First-principles data

Task: estimate the PET-MAD-S 1.6 (machine-learned potential) result for Hf3Nb5N8 in Amm2, #38.
Answer: average volume per atom 11.2 Å3/atom

Q: What does PET-OMat-S (machine-learned potential) give for the (11-20) face of MoN in P63/mmc, #194 (d_slab = 7.0 Å)?
A: The surface energy σ is 2.08 J/m2.